crystal & case & theory & remark & isotropic ²⁹Si hyperfine parameter A$_{iso}$ [MHz] & axial component b of the ²⁹Si hyperfine tensor (A∥ = a + 2b) [MHz] \\
\hline
β-Ga$_{2}$O$_{3}$ & Si$_\text{Ga}$-V$_\text{Ga}$ associate, charge -1, spin 1/2, on the Ga site with 4 O at a mean 1.84 Å and the Ga site with 4 O at a mean 1.84 Å, about Cs symmetry, nucleus: Si with 6 O at 1.74 to 1.86 Å, part of the defect, 3.82 Å from the atom with the most spin & HSE06 & this charge is never the stable one; the isotropic part lacks core polarization & 0.80 & -0.28 \\